{"compound": "Ga dangling bond (backed by three N) with added H near the interface of Al2O3 on Al0.25Ga0.75N(0001)", "system": "distance from interface 1 0.8 Å, within Al0.25Ga0.75N, (0001) Ga-face in contact with Al2O3", "method": "DFT (r2SCAN)", "remark": "one site in one model; a metastable level in HSE06; a lower structure may be missing; the passivant doesn't stay bonded at the defect; the defect moves or rebonds away from this site; the same calculation in HSE06 missed its lab check", "transition level above valence band of Al0.25Ga0.75N (+2/+1) [eV]": 1.59, "transition level above valence band of Al0.25Ga0.75N (+1/0) [eV]": 0.14}
{"compound": "N vacancy close to the Si3N4/Al0.25Ga0.75N interface for the two polar orientations of Al0.25Ga0.75N", "system": "interface 2, Al0.25Ga0.75N (000-1) (N face)/amorphous Si3N4, d = 3.7 Å into the Si3N4, site bonded to 3 Si atoms", "method": "DFT (r2SCAN)", "remark": "one site in one model; a metastable level in HSE06; the glass itself may hold the carrier; includes a wider rearrangement of the stack; the defect moves or rebonds away from this site; not converged with the cell's size; the same calculation in HSE06 missed its lab check", "transition level above valence band of Al0.25Ga0.75N (+3/+2) [eV]": 2.16}
{"compound": "three-Ga-backed N dangling-bond trap near SiO2 on polar-face Al0.25Ga0.75N", "system": "distance from interface 2 1.1 Å, within Al0.25Ga0.75N, (000-1) N-face in contact with SiO2", "method": "HISS", "remark": "one site in one model; the same calculation in HSE06 failed its lab check on Si and SiC", "transition level above valence band of Al0.25Ga0.75N (0/-1) [eV]": 2.39}